First-principles data

| crystal | system | method | remark | ΔEB(Hf 4f7/2) relative to the substrate line [eV] | initial-state contribution to the Hf 4f7/2 core-level shift relative to the substrate peak [eV] | core-hole screening contribution to the Hf 4f7/2 BE shift relative to the substrate signal [eV] |
|---|---|---|---|---|---|---|
| hydroxylated m-HfO2(-111) with 2.3 terminal OH, 2.3 bridging OH and 2.3 H2O per nm² | surface Hf atom (bonded to 6 O; 2.3 Å below the adsorbate-free surface's top heavy atom) beside intact adsorbed Hf(NMe2)4, adsorbed at an areal density of 0.76/nm² | r2SCAN ΔSCF on r2SCAN+rVV10 geometries | its lab check passed, but had no case like this; at best metastable, as a reacted form is lower; a bond of the surface opens; less sure for a transition metal in a compound | 0.05 | 0.04 | 0.01 |